Task: estimate the r2SCAN+rVV10//rev-vdW-DF2 result for the reaction Rh(Me-amd)(CO)2* → Rh(CO)2* + Me-amd* on Rh(111) precovered with 11.4 Al per nm² (1.57 nm² cell, Me-amd: N,N'-dimethylacetamidinate) (remark: the same calculation in rev-vdW-DF2 missed its lab check on clean surfaces' barriers; the layer has a lower arrangement that the search missed; the surface itself rearranges; the search may have missed a lower arrangement of the layer; no saddle, as the path falls straight to the products; the slab's lower magnetic state isn't used; the top lies below the separated reactants or products).
Answer: peak energy of the proposed reaction pathway with respect to the gaseous reactant -4.37 eV